formula, symmetry, case, functional, remark, result
tetragonal zircon BiVO₄, -, "rhenium-on-bismuth substitution, 1 of 6 replaced", PBEsol, -, net spin magnetic moment per cell 2 Bohr magnetons; largest atomic spin magnetic moment 1.442 Bohr magnetons
ZrTe, No. 187, "manganese-on-zirconium substitution, 1 of 18 replaced", r2SCAN+rVV10, -, energy of substitution 2.09 eV
Ti₂TaBi, No. 123, "(110) surface, 12.3 Å thick", r²SCAN, -, E_surf 1.29 J m⁻²
TaNb₅Ir₂, No. 115, "neutral vacant niobium site (site 1 of 2), 32-atom supercell", r2SCAN+SOC, -, density of states within about 0.4 eV of the Fermi energy 0.669 states/eV per atom
α-RbN3, I4/mcm, "Sr substituting for Rb, 1 in 8", LDA, doubtful, net spin magnetic moment per cell 0.001 Bohr magnetons; largest atomic spin magnetic moment 0.000 Bohr magnetons
Mn₂SnF₆, No. 162, "(112̄0) surface, 8.3 Å thick", HSE06, -, mean NN distance 2.093 angstrom; height difference between the highest and lowest nuclei in the film 7.603 angstrom; shortest interatomic distance 2.022 angstrom
Ti₉Zn₃CN₂, No. 164, -, PET-MAD-S 1.6 (machine-learned potential), -, K0 153 GPa
CsCdTlCl₆, No. 149, "neutral krypton at an interstitial site, 27-atom host supercell, chemical potentials taken from the elemental phases", PBEsol, -, ΔEf 0.42 eV